{"compound": "BaRh2Sn", "space_group": "R-3m", "method": "r2SCAN+SOC", "electronic density of states near the Fermi level (within about 0.2 eV) [states/eV per atom]": 0.687, "Fermi-surface average of vF [10⁵ m/s]": 4.392}
{"compound": "Fe2NiGa", "space_group": "No. 216", "system": "at the lattice parameters of Fe2NiSi", "method": "optB88-vdW", "electronic density of states near the Fermi level (within about 0.2 eV) [states/eV per atom]": 0.587, "Fermi-surface average of vF [10⁵ m/s]": 3.471, "spin polarization ratio near the Fermi energy [%]": -16.03, "highest spin moment of any atom [μB]": 2.527}
{"compound": "MoSi2C3", "space_group": "No. 156", "method": "DFT (PBEsol)", "electronic density of states near the Fermi level (within about 0.2 eV) [states/eV per atom]": 0.241, "G_VRH [GPa]": 125.2, "Young's modulus E in the Hill approximation [GPa]": 316.7, "elastic modulus C11 [GPa]": 426.5, "elastic modulus C12 [GPa]": 133.1, "elastic modulus C13 [GPa]": 106.9}
{"compound": "LuTiGe4", "space_group": "Amm2", "method": "r2SCAN+SOC", "electronic density of states near the Fermi level (within about 0.2 eV) [states/eV per atom]": 0.324}
{"compound": "Pd4Au", "space_group": "No. 71", "system": "ε_biax = +1% in the (010) plane", "method": "r2SCAN meta-GGA", "electronic density of states near the Fermi level (within about 0.2 eV) [states/eV per atom]": 1.704, "E_strain [meV per atom]": 0.686, "average in-plane stress (σxx + σyy)/2 (tensile > 0) [GPa]": 0.632}
{"compound": "Ni2In", "space_group": "No. 227", "method": "PBEsol+SOC", "electronic density of states near the Fermi level (within about 0.2 eV) [states/eV per atom]": 1.299}
{"compound": "MgYAu2Cd2", "space_group": "No. 164", "system": "ε_biax = +0.5% in the (0001) plane", "method": "HSE06 hybrid DFT", "electronic density of states near the Fermi level (within about 0.2 eV) [states/eV per atom]": 0.400, "E_strain [meV per atom]": 0.621, "average in-plane stress (σxx + σyy)/2 (tensile > 0) [GPa]": 0.980}
{"compound": "IrSe2", "space_group": "No. 136", "method": "r2SCAN meta-GGA", "electronic density of states near the Fermi level (within about 0.2 eV) [states/eV per atom]": 1.112}
{"compound": "In4AlAs3Sb2", "space_group": "R3m", "system": "+1.5% biaxial strain in the (0001) plane, other dimensions held", "method": "r2SCAN+rVV10+SOC", "electronic density of states near the Fermi level (within about 0.2 eV) [states/eV per atom]": 0.020}
{"compound": "Zr3CuZn2", "space_group": "No. 123", "system": "at the lattice parameters of Ti3CuZn2", "method": "DFT (PBEsol)", "electronic density of states near the Fermi level (within about 0.2 eV) [states/eV per atom]": 0.745}
{"compound": "AsP", "space_group": "No. 164", "system": "pressurized to 2 GPa", "method": "r2SCAN+D3(BJ)", "electronic density of states near the Fermi level (within about 0.2 eV) [states/eV per atom]": 0.147, "Fermi-surface average of vF [10⁵ m/s]": 7.044}
{"compound": "RuPt", "space_group": "No. 129", "method": "SCAN", "electronic density of states near the Fermi level (within about 0.2 eV) [states/eV per atom]": 0.760, "Fermi-surface average of vF [10⁵ m/s]": 5.953}
{"compound": "Nb6Mo", "space_group": "No. 12", "method": "r2SCAN+rVV10", "electronic density of states near the Fermi level (within about 0.2 eV) [states/eV per atom]": 1.167}
{"compound": "L12 Fe3Pt", "space_group": "No. 221", "system": "ε_biax = +1.5% in the (111) plane", "method": "SCAN", "electronic density of states near the Fermi level (within about 0.2 eV) [states/eV per atom]": 0.690, "Fermi-surface average of vF [10⁵ m/s]": 3.656, "spin polarization ratio near the Fermi energy [%]": -67.34, "highest spin moment of any atom [μB]": 3.039, "experimental value": "unstrained Fe3Pt (Cu3Au type, Pm-3m): ordered moment = 2.7 μB (for Fe, 4.2 K, atomically ordered)"}
{"compound": "Ta2CO", "space_group": "No. 156", "system": "at the lattice parameters of Ta2CN", "method": "MS1", "electronic density of states near the Fermi level (within about 0.2 eV) [states/eV per atom]": 0.155, "Fermi-surface average of vF [10⁵ m/s]": 4.030}
{"compound": "TaMnTe4", "space_group": "No. 10", "method": "HSE06 hybrid DFT", "electronic density of states near the Fermi level (within about 0.2 eV) [states/eV per atom]": 0.302, "spin polarization ratio near the Fermi energy [%]": 59.62, "highest spin moment of any atom [μB]": 4.244}